{"formula": "tantalum monoarsenide(001) surface", "sg": "I4₁md, tetragonal", "xc": "r²SCAN", "surface energy [J/m²]": 2.32}
{"formula": "ordered Sb₂Se₁.₅S₁.₅", "sg": "Pmc2₁, orthorhombic", "case": "vanadium substituting for Sb", "xc": "the study of a defect (r2SCAN+rVV10, against HSE06's band edges)", "defect's formation energy in mid-gap, under the growth that favours it [eV]": 1.30}
{"formula": "Au1 O2 Sr1", "sg": "C2/m, monoclinic", "xc": "HSE", "calculated band gap [eV]": 2.86}
{"formula": "Bi7 Ge8 Te20 Y1", "sg": "P3m1, trigonal", "xc": "r2SCAN+D4", "volume [Å³ per atom]": 31.8}
{"formula": "Ba2 O9 V3", "sg": "Cc, monoclinic", "xc": "r2SCAN+U", "free energy of adsorbed OH [eV]": -0.01, "overpotential of oxygen evolution [V]": 1.40, "free energy of the step from OH to O [eV]": 0.65}
{"formula": "Ba1 Cd8 Mg3 Te12", "sg": "P1, triclinic", "xc": "HSEsol", "calculated least direct gap [eV]": 1.81, "calculated band gap with spin-orbit coupling [eV]": 1.54, "density [g/cm³]": 5.28, "energy above competing phases [meV/atom]": 56}
{"formula": "CaTi2O5", "sg": "Pmmn", "xc": "GGA-PBEsol", "formation energy [eV per atom]": -3.18}
{"formula": "Ga1 Ni2 S3(011) surface", "sg": "Pnma, orthorhombic", "xc": "r²SCAN", "surface energy [J/m²]": 0.63}
{"formula": "B2 La1 Ru3", "sg": "P6/mmm, hexagonal", "xc": "GGA-PBEsol", "bulk modulus [GPa]": 230}
{"formula": "ordered Hg₀.₅Zn₀.₅SnAs₂", "sg": "I4̄, tetragonal", "xc": "the study of doping limits (r2SCAN+rVV10, against HSE06's band edges)", "n-type doping limit below the conduction-band bottom [eV]": -0.66, "p-type doping limit above the valence-band top [eV]": 0.12, "lower doping limit [eV]": -0.66}
{"formula": "CaHfSb2", "sg": "R-3m", "xc": "r2SCAN+rVV10", "shear modulus [GPa]": 37, "Young's modulus [GPa]": 92}
{"formula": "B2 Rh3 Tb1", "sg": "P6/mmm, hexagonal", "xc": "r²SCAN", "shear modulus [GPa]": 115, "Young's modulus [GPa]": 295}